Simulation summary

Within MACE-MPA-0 (machine-learned potential), trigonal CdZn₇O₈ (P3m1) (+1% biaxial strain in the (11-20) plane) is found to have an energy relative to the unstrained cell of 1.375 meV/atom and a mean in-plane stress, positive in tension of 1.719 GPa.
Within CHGNet 0.3.0 (machine-learned potential), trigonal NaAgCdSeS (P3m1) (+3% uniaxial strain along [1-100], other dimensions held) is found to have an energy relative to the unstrained cell of 1.848 meV/atom and a uniaxial stress, positive in tension of 0.898 GPa.
WNi4 (I4/m) (-1.2% uniaxial strain along [110]) was studied in PET-OMat-S (machine-learned potential), where its energy relative to the unstrained cell equals 1.037 meV/atom and its uniaxial stress, positive in tension equals -2.338 GPa.
MnAl6 (Cmcm) (-2.4% uniaxial strain along [010], other dimensions held) was studied in PET-OMat-S (machine-learned potential), where its energy relative to the unstrained cell equals 5.352 meV/atom and its uniaxial stress, positive in tension equals -4.781 GPa.
Within PET-MAD-S 1.6 (machine-learned potential), monoclinic SrCF (C2/m) (-4.5% biaxial strain in the (001) plane, other dimensions held) is found to have an energy relative to the unstrained cell of 34.03 meV/atom and a mean in-plane stress, positive in tension of -7.526 GPa.
Ag2SnSSe2 (Cmc21) (+1.12% shear strain between [010] and [100]) was studied in PET-MAD-S 1.6 (machine-learned potential), where its energy relative to the unstrained cell equals 0.070 meV/atom and its shear stress equals 0.075 GPa.
Within PET-OMAD-S (machine-learned potential), rhodplumsite (Rh₃Pb₂S₂) (-0.8% biaxial strain in the (0001) plane) is found to have an energy relative to the unstrained cell of 1.498 meV/atom and a mean in-plane stress, positive in tension of -1.654 GPa.
Within EAM (force field), orthorhombic Fe₇Ni (Pmmm) (+2% biaxial strain in the (100) plane) is found to have an energy relative to the unstrained cell of 4.455 meV/atom and a mean in-plane stress, positive in tension of 3.068 GPa.